DFT results

With DFT-r2SCAN, we obtain for Bi2 Rh3 (space group R$\bar{3}$m, rhombohedral) a ρ of 12.39 g/cc, a signed distance to the hull of all other phases (positive above) of 81 meV/atom, a cohesion energy of 4.25 eV/atom and a DOS at E$_F$ of 0.28 per eV per atom.
With DFT-r2SCAN, we obtain for Ga1 H2 Sb1 Ti6 (space group I4/mmm, tetragonal) a ρ of 5.79 g/cc, a cohesion energy of 4.29 eV/atom and a DOS at E$_F$ of 0.691 per eV per atom.
With DFT-r2SCAN, we obtain for As3 Sc1 Sr3 (space group Cmce, orthorhombic) a ρ of 4.11 g/cc, a signed distance to the hull of all other phases (positive above) of 43 meV/atom and a cohesion energy of 3.97 eV/atom.
Calculations on Cs15RbSn8Br12Cl36 (space group Pmm2) with DFT-r2SCAN yield a ρ of 3.67 g/cc, a signed distance to the hull of all other phases (positive above) of 4 meV/atom and a cohesion energy of 3.09 eV/atom.
Calculations on As2 Ga1 La1 (space group Cmc2$_1$, orthorhombic) with DFT-r2SCAN yield a ρ of 5.53 g/cc, a signed distance to the hull of all other phases (positive above) of 225 meV/atom and a cohesion energy of 4.05 eV/atom.
Calculations on Be2 Co1 Ni1 (space group P4/mmm, tetragonal) with DFT-r2SCAN yield a ρ of 6.59 g/cc, a signed distance to the hull of all other phases (positive above) of -1 meV/atom, a cohesion energy of 4.59 eV/atom and a DOS at E$_F$ of 0.39 per eV per atom.
With DFT-r2SCAN, we obtain for PtTe5 (space group P21/m) a ρ of 6.92 g/cc, a signed distance to the hull of all other phases (positive above) of 90 meV/atom, a cohesion energy of 2.96 eV/atom and a DOS at E$_F$ of 0.26 per eV per atom.
Calculations on As4 Br3 Ga4 H4 I1 (space group Pm, monoclinic) with r2SCAN+rVV10 yield a ρ of 4.27 g/cc, a signed distance to the hull of all other phases (positive above) of 31 meV/atom and a cohesion energy of 2.87 eV/atom.
With DFT-r2SCAN, we obtain for N2 Sc2 Se1 Zr1 (space group P$\bar{3}$m1, trigonal) a ρ of 5.64 g/cc, a signed distance to the hull of all other phases (positive above) of 88 meV/atom and a DOS at E$_F$ of 0.21 per eV per atom.
With DFT-r2SCAN, we obtain for Be4 Ir1 O7 (space group F$\bar{4}$3m, cubic) a ρ of 5.21 g/cc, a signed distance to the hull of all other phases (positive above) of 71 meV/atom and a cohesion energy of 5.67 eV/atom.
With DFT-PBEsol, we obtain for Li4 N2 O1 (space group Imm2, orthorhombic) a ρ of 1.82 g/cc, a signed distance to the hull of all other phases (positive above) of 151 meV/atom and a DOS at E$_F$ of 0.07 per eV per atom.
With DFT-r2SCAN, we obtain for KTlRe2O8 (space group P1) a ρ of 5.76 g/cc, a signed distance to the hull of all other phases (positive above) of 20 meV/atom and a cohesion energy of 5.23 eV/atom.
With rev-vdW-DF2, we obtain for PtRhSe2 (space group R3m) a ρ of 9.62 g/cc, a signed distance to the hull of all other phases (positive above) of 153 meV/atom and a DOS at E$_F$ of 0.63 per eV per atom.
With r2SCAN+rVV10, we obtain for Hf3 O30 Pb10 Sn7 (space group R3, rhombohedral) a ρ of 7.93 g/cc, a signed distance to the hull of all other phases (positive above) of 62 meV/atom and a cohesion energy of 5.19 eV/atom.
Calculations on Cd13 Cs12 Te22 (space group P2, monoclinic) with r2SCAN+rVV10 yield a ρ of 5.22 g/cc, a signed distance to the hull of all other phases (positive above) of 77 meV/atom, a cohesion energy of 2.55 eV/atom and a DOS at E$_F$ of 0.18 per eV per atom.
With DFT-r2SCAN, we obtain for HfTa7Ge8As7Se (space group P4mm) a ρ of 10.59 g/cc, a signed distance to the hull of all other phases (positive above) of 63 meV/atom and a cohesion energy of 5.26 eV/atom.